Simulation summary

r2SCAN+U gives Mn2LaCa2O7 (space group Cmcm, No. 63) a normalized volume derivative of the magnetic moment, (V/M)(dM/dV) of 0.36 and an incompressibility K of 161 GPa.
r2SCAN meta-GGA predicts that Ru4MnVSi2 (space group R-3m, No. 166) has a normalized volume derivative of the magnetic moment, (V/M)(dM/dV) of 0.38 and an incompressibility K of 262 GPa.
r2SCAN+U predicts that IrPtNiO6 (space group P-31c, No. 163) has a normalized volume derivative of the magnetic moment, (V/M)(dM/dV) of 0.38 and an incompressibility K of 146 GPa.
r2SCAN meta-GGA predicts that Ni3CoY2 (space group R-3m, No. 166) has a normalized volume derivative of the magnetic moment, (V/M)(dM/dV) of 2.19 and an incompressibility K of 118 GPa.